First-principles data

scalar-relativistic PBE0 run on isolated system of one neutral bromine atom and one neutral strontium atom, lowest-energy state found, with respect to the isolated atoms (remark: not checked against measurements) finished: interaction energy at a separation of 1.3 Å = 58.99 eV, interaction energy at a separation of 1.4 Å = 40.93 eV, interaction energy at a separation of 1.5 Å = 28.35 eV, interaction energy at a separation of 1.6 Å = 18.93 eV, interaction energy at a separation of 1.8 Å = 7.252 eV, interaction energy at a separation of 2 Å = 1.166 eV
scalar-relativistic PBE0 run on isolated system of one neutral cesium atom and one neutral tungsten atom, lowest-energy state found, with respect to the isolated atoms (remark: not checked against measurements; lacks spin-orbit coupling, which matters here) finished: interaction energy at a separation of 1.2 Å = 139.9 eV, interaction energy at a separation of 1.3 Å = 94.15 eV, interaction energy at a separation of 1.4 Å = 63.05 eV, interaction energy at a separation of 1.5 Å = 42.34 eV, interaction energy at a separation of 1.6 Å = 28.49 eV, interaction energy at a separation of 1.8 Å = 12.62 eV
scalar-relativistic MP2 run on an isolated pair of neutral V and Cd atoms, lowest electronic state found, relative to the separate atoms (remark: not checked against measurements) finished: interaction energy at a separation of 2.2 Å = 0.849 eV, interaction energy at a separation of 2.4 Å = 0.085 eV, interaction energy at a separation of 2.6 Å = -0.209 eV
scalar-relativistic CCSD(T) run on isolated system of one neutral chromium atom and one neutral cobalt atom, lowest-energy state found, with respect to the isolated atoms (remark: not checked against measurements) finished: interaction energy at a separation of 1.2 Å = 17.87 eV, interaction energy at a separation of 1.3 Å = 9.969 eV, interaction energy at a separation of 1.4 Å = 5.571 eV